DFT results

With HSE06, we obtain for HgCN2 (space group P2_1/c) (biaxially strained by +3% in the (010) plane) a theoretical smallest direct gap of 3.573 eV.